Calculated properties

monoclinic RaS$_2$ (radium sulfide) [#15], (010) surface plane, 7.2 Å film by HSE12s (remark: doubtful: it includes the strain energy of another functional's geometry) => surface formation energy 0.62 J/m^2
La6CoTe2 [P31m], Ba substituting for La (13-fold site), 1 in 18 by GGA-PBEsol => substitution energy E$_{sub}$ 0.47 eV
orthorhombic Pd$_3$Te$_2$ (palladium telluride) [#63], (100) surface plane, 3.9 Å film by r²SCAN => surface formation energy 0.36 J/m^2
orthorhombic neptunium by MVS => computed energy gap 0.00 eV [experiment: band gap 0 eV (a metal, no gap)]
monoclinic Sr-Pd-Ga compound SrPd$_2$Ga [#12], lithium replacing gallium (LiGa) (site 2 of 2), 1 in 9 by r²SCAN => cell parameter a 9.888 Å, cell parameter along the b axis 5.710 Å, c-axis lattice parameter 8.850 Å, mean distance between the dopant and its 6 nearest neighbours 2.612 Å, relative change in mean atomic volume -0.333 %
orthorhombic trinickel phosphide(001) surface [#63], 16.4 Å film by r²SCAN => mean nearest-neighbour distance 2.215 Å, slab thickness d between the centres of the outermost atoms 15.31 Å, shortest interatomic contact 2.156 Å
DyOF [R-3m], (0001) surface, 6.3 Å film by GGA-PBEsol => mean nearest-neighbour distance 2.286 Å, slab thickness d between the centres of the outermost atoms 4.560 Å, shortest interatomic contact 2.261 Å
orthorhombic Mn-Co-Ni compound MnCo$_5$Ni$_4$ [#47] by MEAM (force field) => Debye temperature (elastic) 468.0 K
AgC4N3 [Ima2], Pd substituting for Ag, 1 in 4 by LDA => total spin magnetic moment of the cell 0.999 μB, maximum spin magnetic moment on a single atom 0.591 μB
orthorhombic Rb$_2$Cu$_2$TiTe$_4$ (rubidium copper titanium telluride) [#21], selenium replacing tellurium (SeTe), 1 in 16 by MACE-MPA-0 (machine-learned potential) => substitution energy E$_{sub}$ -0.51 eV
Hf2ZrSiC4 [P3m1], (11-20) surface, 5.2 Å film by HSE12s => computed energy gap 1.08 eV
NbVSi [Pnma], (001) surface, 11.8 Å film by HSE06 => computed energy gap 0.00 eV
hexagonal Y-Rh-In-Al compound Y$_3$RhIn$_2$Al$_3$(10$\bar{1}$0) surface [#189], 6.2 Å film by r²SCAN+SOC => workfunction 3.36 eV
CaLa4Zn5 [P4/mmm], (110) surface, 5.2 Å film by HSE06 => computed energy gap 0.00 eV
monoclinic NaGaAs (sodium gallium arsenide) [#12], (001) surface plane, 7.1 Å film by LAK => conduction band minimum below the vacuum level 2.29 eV
hexagonal Ni-Cu compound NiCu$_3$(11$\bar{2}$0) surface [#187], 3.7 Å film by HSE06 (remark: doubtful: the cells may be in different spin or electronic states, so their differences needn't come from the stated change) => magnetic moment per atom 0.20 μB per atom